First-principles data

reaction cyclo[CH(SiH2)CHCHCHCH]* → cyclo[CH(SiH)CHCHCHCH]* + H* on Ni/Si-terminated NiSi(010) (axes b < a < c) | r²SCAN+rVV10//rev-vdW-DF2 (remark: the same calculation in rev-vdW-DF2 missed its lab check) | activation barrier from the adsorbed reactant 0.25 eV
O-vacancy defect near the interface of an amorphous SiO2 film on amorphous InGaZnO4, 6.4 Å into the amorphous InGaZnO4 from interface 1, total charge +2, reaction: H in the O vacancy + H on a nearby anion → the vacancy + H2 | hybrid DFT (HSE06) (remark: one path at one site in one model; not checked against measurements) | reverse barrier 0.41 eV